Compound, Space group, Case, Theory, Bond length H-O (at the defect) [Å], Distance H···O (to the nearest acceptor that the defect's H faces) [Å]
monoclinic HfO2, P21/c, "Nb on Hf's site next to interstitial H, charge +1, C1 symmetry", PBEsol at r²SCAN's lattice, 1.001, 1.853